Calculated properties

When ordered Cs0.5Rb0.5ScS2 [Pm] is calculated with r2SCAN+rVV10, the energy of mixing from CsScS2 and RbScS2 in the R3m structure is 5.639 meV/atom.